Calculated properties

Calculations on In$_5$AlP$_6$ (Cm, no. 8) (+1.5% [001] uniaxial strain) with r2SCAN meta-GGA yield a mean atomic volume of 24.9 A^3/atom.

Calculations on InAlN$_2$ (P3m1, no. 156) ((0001) biaxial strain, ε = -1%) with DFT (PBE) yield a mean atomic volume of 13.1 A^3/atom.